Computed values

ωB97M-V//PBE0-D3(BJ) run on gas-phase reaction SiH2(NEt2)2 + NH3 → SiH(NH2)(NEt2)2 + H2 finished: enthalpy of reaction at 298 K = -58.3 kJ/mol, Gibbs free energy of reaction at 298 K and 1 bar = -47 kJ/mol, Gibbs free energy of reaction at 500 K and 1 bar = -40 kJ/mol, Gibbs free energy of reaction at 700 K and 1 bar = -34 kJ/mol
harmonic transition-state theory on optB88-vdW//rev-vdW-DF2 run on the reaction TiH(N(CH3)2)2Cl* + H* → Ti(N(CH3)2)2Cl* + H2* on Al-terminated γ-TiAl(110) (remark: the same calculation in rev-vdW-DF2 missed its lab check on barriers; the saddle is only one stage's, and another may be higher; DFT didn't follow the whole path) finished: log₁₀(k_1/s⁻¹), forward step, per site with θ = 1 for each adsorbed reactant, T = 200 °C = -2.3, log₁₀(k_1/s⁻¹), forward step, per site with θ = 1 for each adsorbed reactant, T = 300 °C = 0.2, log₁₀(k_1/s⁻¹), forward step, per site with θ = 1 for each adsorbed reactant, T = 400 °C = 2.0, log10 of the reverse rate coefficient in s⁻¹ per surface site at 300 °C, for unit coverages of the reacting species = 5.0